Simulation summary

| compound | symmetry | method | result |
|---|---|---|---|
| Na2ZnSnO4 | P2/m | r2SCAN shifted to the HSE06 gap | refractive index at 589 nm for light polarized nearly perpendicular to the ab plane 1.80; refractive index along the b axis at 589 nm 1.87; refractive index at 589 nm for light polarized at 6° to a 1.88 |
| Ca4H5Si3B5O20 | P1 | r2SCAN shifted to the HSE06 gap | refractive index at 589 nm for light polarized at 39° to a 1.64; 589 nm refractive index along an indicatrix axis inclined at 45° to b 1.65; n (λ = 589 nm, E at 29° to c) 1.67 |
| MoFeO4F | P4/nmm | r2SCAN+U shifted to the HSE06 gap | refractive index perpendicular to the c axis at 589 nm 2.19; RI at 589 nm (along c) 1.99 |
| barium gallate (BaGa2O4) | P6_322 | r2SCAN shifted to the HSE06 gap | refractive index perpendicular to the c axis at 589 nm 1.78; RI at 589 nm (along c) 1.76 |
| LuBaIO6 | P312 | r2SCAN shifted to the HSE06 gap | refractive index perpendicular to the c axis at 589 nm 1.83; RI at 589 nm (along c) 1.77 |
| BaCa2Bi2 | P-3m1 | r2SCAN+rVV10 shifted to the HSE06 gap | refractive index perpendicular to the c axis at 589 nm 3.80; RI at 589 nm (along c) 4.19 |
| RhK3O4 | P-1 | r2SCAN shifted to the HSE06 gap | n (λ = 589 nm, E at 37° to c) 2.01; 589 nm refractive index along an indicatrix axis inclined at 33° to b 2.09; n (λ = 589 nm, E at 58° to c) 2.36 |
| Cs2ReI5Br | I4mm | r2SCAN+rVV10 shifted to the HSE06 gap | refractive index perpendicular to the c axis at 589 nm 2.48; RI at 589 nm (along c) 2.37 |
| SrTe2 | C2/c | r2SCAN+rVV10 shifted to the HSE06 gap | refractive index n_a at 589 nm 1.10; refractive index along the b axis at 589 nm 1.72; index of refraction at 589 nm for light polarized perpendicular to the ab-plane 2.41 |
| K2SnCl4F2 | C2/m | r2SCAN+rVV10 shifted to the HSE06 gap | refractive index at 589 nm for light polarized at 10° to a 1.60; refractive index along the b axis at 589 nm 1.69; n (λ = 589 nm, E at 52° to c) 1.69 |
| C14H16N2NiO6 | P21/c | r2SCAN+rVV10 shifted to the HSE06 gap | RI at 589 nm (along c) 1.60; RI (589 nm, ⊥ bc plane) 1.83; refractive index along the b axis at 589 nm 1.86 |
| V4Mn2MgO12 | C2 | r2SCAN+U shifted to the HSE06 gap | refractive index along the b axis at 589 nm 2.26; refractive index at 589 nm for light polarized at 23° to a 2.31; n (λ = 589 nm, E at 47° to c) 2.44 |
| SrSn2Te3 | Immm | r2SCAN+rVV10 shifted to the HSE06 gap | refractive index n_a at 589 nm 5.36; refractive index along the b axis at 589 nm 3.44; RI at 589 nm (along c) 5.16 |
| C7H4BrN | P21/c | r2SCAN+rVV10 shifted to the HSE06 gap | refractive index at 589 nm for light polarized at 12° to a 1.64; refractive index along the b axis at 589 nm 1.93; n (λ = 589 nm, E at 17° to c) 2.10 |
| TlLi2PSe4 | I-42m | r2SCAN+rVV10 shifted to the HSE06 gap | refractive index perpendicular to the c axis at 589 nm 2.83; RI at 589 nm (along c) 2.78 |
| SnCuH2F8 | P-1 | r2SCAN+rVV10 shifted to the HSE06 gap | refractive index at 589 nm for light polarized at 45° to a 1.40; RI at 589 nm (other vibration direction at 45° to the a-axis) 1.45; n (λ = 589 nm, E at 46° to c) 1.49 |
| Zr2MnK3Te6 | C2/m | r2SCAN+rVV10 shifted to the HSE06 gap | refractive index along the b axis at 589 nm 2.27; n (λ = 589 nm, E at 30° to c) 2.90; refractive index at 589 nm for light polarized at 12° to a 3.38 |
| Sn2TlSbO8 | Cmmm | r2SCAN shifted to the HSE06 gap | refractive index n_a at 589 nm 2.06; refractive index along the b axis at 589 nm 2.14; RI at 589 nm (along c) 2.14 |
| SnThNa2Se4 | P2/m | r2SCAN+rVV10 shifted to the HSE06 gap | n(589 nm) nearly ⊥ bc 2.73; refractive index along the b axis at 589 nm 3.12; n (λ = 589 nm, E at 4° to c) 3.29 |
| ClO2F | Cc | r2SCAN+rVV10 shifted to the HSE06 gap | index of refraction at 589 nm for light polarized perpendicular to the ab-plane 1.46; refractive index n_a at 589 nm 1.75; refractive index along the b axis at 589 nm 1.79 |
| C16H17AlBrNS | P-1 | r2SCAN+rVV10 shifted to the HSE06 gap | 589 nm refractive index along an indicatrix axis inclined at 49° to b 1.61; refractive index at 589 nm for light polarized at 18° to a 1.91; n (λ = 589 nm, E at 20° to c) 2.23 |
| ZnBaCl4 | Pbcn | r2SCAN+rVV10 shifted to the HSE06 gap | refractive index n_a at 589 nm 1.75; refractive index along the b axis at 589 nm 1.76; RI at 589 nm (along c) 1.75 |
| LiMnO4·3H2O | P6_3mc | r2SCAN+rVV10 shifted to the HSE06 gap | refractive index perpendicular to the c axis at 589 nm 2.09; RI at 589 nm (along c) 2.06 |
| MoIn2Ba3O9 | P-3m1 | r2SCAN shifted to the HSE06 gap | refractive index perpendicular to the c axis at 589 nm 2.23; RI at 589 nm (along c) 2.24 |
| Na2SrI2Br2 | C2/m | r2SCAN+rVV10 shifted to the HSE06 gap | refractive index along the b axis at 589 nm 1.82; refractive index at 589 nm for light polarized at 21° to a 1.82; n (λ = 589 nm, E at 43° to c) 1.87 |
| Na2IO4H | Pmn2_1 | r2SCAN shifted to the HSE06 gap | refractive index n_a at 589 nm 1.84; refractive index along the b axis at 589 nm 1.87; RI at 589 nm (along c) 1.72 |
| Cr2Al16Y7Ca5Si2O48 | P1 | r2SCAN+U shifted to the HSE06 gap | n (λ = 589 nm, E at 44° to c) 1.81; refractive index at 589 nm for light polarized at 48° to a 2.01; 589 nm refractive index along an indicatrix axis inclined at 40° to b 2.14 |
| IrH2F6 | P2_1/c | r2SCAN+rVV10 shifted to the HSE06 gap | refractive index along the b axis at 589 nm 1.65; n (λ = 589 nm, E at 55° to c) 1.66; refractive index at 589 nm for light polarized at 31° to a 1.92 |
| LaCrReO6 | P-31c | r2SCAN+U shifted to the HSE06 gap | refractive index perpendicular to the c axis at 589 nm 2.46; RI at 589 nm (along c) 2.14 |
| K2SeI6 | I4/m | r2SCAN+rVV10 shifted to the HSE06 gap | refractive index perpendicular to the c axis at 589 nm 4.44; RI at 589 nm (along c) 3.67 |
| HgMnBr4 | R-3m | r2SCAN+U+rVV10 shifted to the HSE06 gap | refractive index perpendicular to the c axis at 589 nm 2.18; RI at 589 nm (along c) 2.15 |
| FeLi8O6 | P-1 | r2SCAN+U shifted to the HSE06 gap | 589 nm refractive index along an indicatrix axis inclined at 61° to b 1.92; n (λ = 589 nm, E at 23° to c) 2.31; refractive index at 589 nm for light polarized at 36° to a 2.36 |